Simulation summary

- bare W(110), reaction SiMe3(OMe) → SiMe3* + OMe* (SiMe3(OMe) = methoxytrimethylsilane), 1.13 nm² cell, gas at 10 Pa: transition-state theory on optB88-vdW//r2SCAN+rVV10 (remark: r2SCAN+rVV10 missed its lab check on sticking probabilities; with estimated vibrations) log10 of the rate constant from the adsorbed state in s⁻¹ at 250 °C 5.4
- non-crystalline Si3N4 with 4.3 surface NH2 and 4.3 surface NH per square nanometer, reaction [C2H3O2]* + MoOF4 → F* + [C2H3O2]MoOF3 at a full inhibitor layer of acetic acid (bound by AcOH + NH2* → C2H3O2* + NH3; 4.3 per nm²), 1.16 nm² supercell, gas pressure 10 Pa: transition-state theory on rev-vdW-DF2//r2SCAN+rVV10 (remark: not checked against measurements; a higher saddle may lie on the way; an unconfirmed saddle; its edge-sharing tetrahedra may be unusually reactive; one patch of a glass that a learned potential made; the slab has a lower form; with estimated vibrations) log10 of the rate constant from the adsorbed state in s⁻¹ at 400 °C -0.5
- Cu2O(100) surface bearing 5.6 bridging OH groups per nm², representing the native oxide of copper, reaction HfCl4 → HfCl3* + Cl* at a full inhibitor layer of 3-hexyne (bound by hexyne + H* → C6H11*; 2.8 per nm²), less one molecule per cell,, 1.43 nm² supercell, gas pressure 10 Pa: transition-state theory on rev-vdW-DF2//r2SCAN+rVV10 (remark: not checked against measurements; from a constrained structure, not a true saddle; with estimated vibrations) log10 of the rate constant from the adsorbed state in s⁻¹ at 250 °C 11.2
- amorphous SiO2 with 4.1 OH per nm², reaction MoF6 → MoF5* + F* at a full inhibitor layer of trimethoxy(propyl)silane (bound by Si(nPr)(OMe)3 + H* → SiC5H13O2* + CH4O; 2.8 per nm²), 1.45 nm² cell, gas at 10 Pa: transition-state theory on optB88-vdW//r2SCAN+rVV10 (remark: not checked against measurements; an inhibitor lifts off the surface, over an unknown barrier; an unconfirmed saddle; includes a rearrangement of the surface; one patch of a glass that a learned potential made; the slab has a lower form; with estimated vibrations) log10 of the rate constant from the adsorbed state in s⁻¹ at 400 °C 0.0
- a-HfO2 with a surface OH coverage of 6.7 per nm², reaction O-H* + Hf(MeCp)2Me(OMe) → O-Hf(MeCp)2(OMe)* + CH4 (Hf(MeCp)2Me(OMe) = methoxo(methyl)bis(methylcyclopentadienyl)hafnium) at a full inhibitor layer of butanethiol (bound by BuSH + OH* → C4H9S* + H2O; 3.3 per nm²), 1.19 nm² supercell, gas pressure 10 Pa: transition-state theory on optB88-vdW//r2SCAN+rVV10 (remark: not checked against measurements; a surface atom is drawn up, over an unknown barrier; an unconfirmed saddle; one patch of a glass that a learned potential made; with estimated vibrations) log10 of the rate constant from the adsorbed state in s⁻¹ at 250 °C -15.1
- clean ruthenium (0001) surface, reaction Ru(tmm)(CO)3 → Ru(tmm)(CO)2* + CO* (Ru(tmm)(CO)3 = tricarbonyl(trimethylenemethane)ruthenium) at a full inhibitor layer of 1-hexyne (bound by BuCCH → C6H9* + ½ H2; 6.3 per nm²), less one molecule per cell,, 1.57 nm² supercell, gas pressure 10 Pa: transition-state theory on optB88-vdW//r2SCAN+rVV10 (remark: not checked against measurements; from a constrained structure, not a true saddle; other bonds change too; the top may be a constrained point on the way into the layer; with estimated vibrations) log10 of the rate constant from the adsorbed state in s⁻¹ at 250 °C -24.7
- Si(100)-2×1:H, with a single H on every dimer atom, reaction SiH2I2 → SiH2I* + I* (opening one of the surface's Si-Si bonds), 1.18 nm² supercell, gas pressure 10 Pa: transition-state theory on optB88-vdW//r2SCAN+rVV10 (remark: r2SCAN+rVV10 missed its lab check on sticking probabilities; with estimated vibrations) log10 of the rate constant from the adsorbed state in s⁻¹ at 250 °C -3.8
- amorphous Al2O3 with 7.2 OH per nm², reaction [C5H5N]* + Mo(CO)6 → [C5H5N]Mo(CO)5* + CO at a full inhibitor layer of pyridine (bound by pyridine → pyridine*; 0.9 per nm²), 1.11 nm² cell, gas at 10 Pa: transition-state theory on ωB97M-V//r2SCAN+rVV10 (remark: not checked against measurements; from a constrained structure, not a true saddle; one patch of a glass that a learned potential made; the slab has a lower form; with estimated vibrations) log10 of the rate constant from the adsorbed state in s⁻¹ at 250 °C -10.4
- bare (100) face of TiN, reaction [C6H18NSi2]* + Ru(EtCp)2 → EtCp* + [C6H18NSi2]Ru(EtCp)* (Ru(EtCp)2 = bis(ethylcyclopentadienyl)ruthenium) at a full inhibitor layer of hexamethyldisilazane (bound by SiMe3(NHSiMe3) → Si2C6H18N* + ½ H2; 1.7 per nm²), less one molecule per cell,, 1.78 nm² supercell, gas pressure 10 Pa: transition-state theory on optB88-vdW//r2SCAN+rVV10 (remark: not checked against measurements; from a constrained structure, not a true saddle; its electronic state is in doubt; with estimated vibrations) log10 of the rate constant from the adsorbed state in s⁻¹ at 250 °C -18.8
- amorphous MoO3 with 4.1 × 10¹⁴ OH/cm² (model of Mo native oxide), reaction MoO2Cl2 → MoO2Cl* + Cl*, 1.46 nm² supercell, gas pressure 10 Pa: transition-state theory on optB88-vdW//r2SCAN+rVV10 (remark: r2SCAN+rVV10 missed its lab check on sticking probabilities; a lower path may exist; from a constrained structure, not a true saddle; one patch of a glass that a learned potential made; with estimated vibrations) log10 of the rate constant from the adsorbed state in s⁻¹ at 250 °C 8.2
- amorphous Si2N2O surface terminated with 1.7 NH2, 3.4 OH and 3.4 NH groups per nm², reaction N-H* + AsH3 → N-AsH2* + H2, 1.18 nm² supercell, gas pressure 10 Pa: transition-state theory on rev-vdW-DF2//r2SCAN+rVV10 (remark: this method missed its lab check on sticking probabilities; its edge-sharing tetrahedra may be unusually reactive; one patch of a glass that a learned potential made; the slab has a lower form; with estimated vibrations) log10 of the rate constant from the adsorbed state in s⁻¹ at 250 °C -8.3
- clean molybdenum (110) surface, reaction Mo(NtBu)2(NMe2)2 → Mo(NtBu)(NMe2)2* + NtBu* (Mo(NtBu)2(NMe2)2 = bis(tert-butylimido)bis(dimethylamido)molybdenum) at a full inhibitor layer of trimethoxy(propyl)silane (bound by Si(nPr)(OMe)3 → SiC5H13O2* + CH2O* + ½ H2; 2.0 per nm²), 1.54 nm² supercell, gas pressure 10 Pa: transition-state theory on rev-vdW-DF2//r2SCAN+rVV10 (remark: not checked against measurements; from a constrained structure, not a true saddle; its electronic state is in doubt; with estimated vibrations) log10 of the rate constant from the adsorbed state in s⁻¹ at 250 °C -57.5
- bare (100) face of TiC, reaction SiMe3(NMe2) → C5H14NSi* + H* (by C-H scission; SiMe3(NMe2) = (dimethylamino)trimethylsilane), 1.21 nm² supercell, gas pressure 10 Pa: transition-state theory on optB88-vdW//r2SCAN+rVV10 (remark: r2SCAN+rVV10 missed its lab check on sticking probabilities; with estimated vibrations) log10 of the rate constant from the adsorbed state in s⁻¹ at 250 °C 0.5
- clean copper (111) surface, reaction HfCp(NMe2)3 → Hf(C5H5)(NMe2)2* + NMe2* (HfCp(NMe2)3 = (cyclopentadienyl)tris(dimethylamido)hafnium) at a full inhibitor layer of acetic acid (bound by AcOH → C2H3O2* + ½ H2; 6.7 per nm²), less one molecule per cell,, 1.48 nm² supercell, gas pressure 10 Pa: transition-state theory on rev-vdW-DF2//r2SCAN+rVV10 (remark: not checked against measurements; a surface atom is drawn up, over an unknown barrier; from a constrained structure, not a true saddle; the inhibitors move aside, over an unknown barrier; with estimated vibrations) log10 of the rate constant from the adsorbed state in s⁻¹ at 250 °C -2.2
- a-TiO2 with a surface OH coverage of 4.1 per nm², reaction Hf(MeCp)2Me(OMe) → Hf(MeCp)2(OMe)* + Me* (Hf(MeCp)2Me(OMe) = methoxo(methyl)bis(methylcyclopentadienyl)hafnium), 1.46 nm² supercell, gas pressure 10 Pa: transition-state theory on rev-vdW-DF2//r2SCAN+rVV10 (remark: this method missed its lab check on sticking probabilities; a lower path may exist; one patch of a glass that a learned potential made; the saddle covers only part of the step; with estimated vibrations) log10 of the rate constant from the adsorbed state in s⁻¹ at 250 °C 4.8